Simulation summary

rev-vdW-DF2 run on monoclinic Pd1 Pt1 Se4 [P21/c, No. 14], +0.5% biaxial strain in the (001) plane finished: V/N = 22.4 Å3/atom